Simulation summary

compound	symmetry	case	method	result
Mg$_2$CdZnO$_4$(11$\bar{2}$0) surface	P3m1	6.6 Å thick layer	DFT (PBEsol)	electron affinity 4.0 eV
Zr$_2$NbMoC$_4$	C2/m	-	DFT (r2SCAN)	calculated band gap 0.0 eV
GeSi$_3$O$_8$	C2	neutral point defect O$_{i}$, 24-atom supercell, referenced to the pure elements	SevenNet-l3i5 (machine-learned potential)	formation energy 2.0 eV
MnGa	-	(101) slab, ~9 Å slab cut parallel to the {111} planes of the cubic parent structure	DFT (PBE)	density of states within about 0.2 eV of the Fermi level 0.682 states/eV per atom; spin polarisation near the Fermi level -29.63 %; largest spin moment on one atom 2.994 μB